InGaZnO4 in the amorphous state, In atom (with a share of the trapped electrons; neighbours O at 2.21, 2.25, 2.26 and 2.28 Å; nearest metal In at 2.83 Å; 1.59 Å from the defect) at an O vacancy holding one H (charge -1; as H on metal; the missing O was bonded to 3 In and 1 Ga; nearest metals In at 1.6 Å, In at 1.8 Å, In at 2.2 Å, Zn at 3.5 Å and Ga at 3.6 Å) by r²SCAN (remark: a learned potential made the glass; metals trap two of the electrons, and in HSE06 such forms are almost never as stable as charge +1) → ns(defect) − ns(no defect) within the same atom's sphere 0.20